Computed values

An O atom (bonded to 2 In and 2 Ga; 3.57 Å from the defect) at an O vacancy (charge +2; the missing O was bonded to 3 In and 1 Ga; nearest metals In at 2.4 Å, In at 2.5 Å, Ga at 2.7 Å, In at 2.7 Å and Ga at 3.2 Å) in indium gallium oxide (amorphous, 1 In per 1 Ga) was studied in HSE06 on r2SCAN geometries (remark: such values missed their lab check; a learned potential made the glass; the structure isn't a minimum in HSE06), where its quadrupole coupling C_Q of ¹⁷O equals 2.32 MHz. A silver substitutional on hafnium (AgHf) in ordered Hf$_{0.5}$Zr$_{0.5}$O$_{2}$ [Pc, monoclinic] (M$_{tot}$ = 0 μ_B at q = -1, M$_{tot}$ = 1 μ_B at q = -2) was studied in DD-r2SCAN (remark: such values missed their lab check), where its emission width at 0 K (electron capture at charge -1) equals 0.61 eV.